With r2SCAN meta-GGA, we obtain for 15R-ZnS (remark: doubtful: it includes the strain energy of another functional's geometry) an energy per atom referenced to form 1 in space group P63mc of -0.39 meV/atom.
Calculations on moissanite-6H (SiC) (starting from P63mc structure 2) with GGA-PBE (remark: doubtful: it includes the strain energy of another functional's geometry) yield an energy per atom referenced to form 1 in space group P63mc of 0.06 meV/atom.